Calculated properties

Within DFT-HSE06, SrYO4 [C2/m] (remark: doubtful: it relaxed to a cell whose proportions differ from the given one's by over 8%) is found to have an average volume per atom of 15.4 A^3/atom.
Within r²SCAN+SOC, Sc2AgGa [P4/mmm] is found to have an average volume per atom of 19.3 A^3/atom.